Computed values

hybrid DFT (HSE06) predicts that V_O–S complex near the a-HfO2/a-SiO2 interface (0.3 Å into the a-HfO2 from interface 1) (remark: one site in one model; a metastable level; the passivant doesn't stay bonded at the defect; includes a wider rearrangement of the stack; an unsure charge correction; this method missed its lab check) has a (+6/+5) charge transition level above the VBM of amorphous HfO2 of 3.35 eV and a (+5/+4) charge transition level above the VBM of amorphous HfO2 of 1.55 eV.
HISS gives hydrogen interstitial near the heterointerface of an amorphous HfO2 film on amorphous Al2O3 (z = 5.8 Å into a-HfO2 (z = 0 at interface 1), nearest bonded atoms 1 O at q = +1 and 3 Hf at q = -1) (remark: one site in one model; a metastable level in HSE06; the H stays a proton, with its electrons on the stack's own atoms; the same calculation in HSE06 missed its lab check) a (+1/0) charge transition level above the VBM of amorphous HfO2 of 5.49 eV.